Simulation summary

SG4 run on Ag5Cu3 [Pmm2], Au_Ag (next to 7 Ag and 6 Cu), site fraction 1/20 (remark: doubtful: it includes the strain energy of another functional's geometry) finished: substitution energy = -0.33 eV